crystal  system  method  remark  initial-state O 1s core-level shift (CLS) from the mean O binding energy in the defect-free film [eV]  ΔEB(O 1s, initial state) with respect to the same site in the defect-free cell [eV]
InGaZnO₄ with an amorphous structure  O atom (neighbours Ga at 1.81 Å (which has 4 O), In at 2.06 Å (5 O), In at 2.14 Å (5 O); 2.72 Å from the defect) at interstitial H (charge -1; as H on metal; nearest metals In at 1.8 Å, In at 2.0 Å, Ga at 3.0 Å, Ga at 3.0 Å and In at 3.1 Å)  r²SCAN  not checked against measurements; a learned potential made the glass; usually not the lowest form at this charge; includes a lasting rearrangement of the glass; without the cell's charged background, about 0.2 eV higher per unit of positive charge; with the core hole its sign may differ  -0.47  -0.46